At the DFT-r2SCAN level, Sr2Rh3CuGa4 in P-4m2 shows an EFG tensor eigenvalue Vzz for Sr of 1.64 ×10²¹ V/m², a quadrupole asymmetry parameter for strontium of 0.92, an absolute value of the nuclear quadrupole coupling constant of strontium of 12.1 MHz, a position of the highest-frequency peak in the strontium NQR spectrum of 1.87 MHz, an EFG tensor eigenvalue Vzz for Cu of 4.83 ×10²¹ V/m² and a quadrupole asymmetry parameter for copper of 0.00.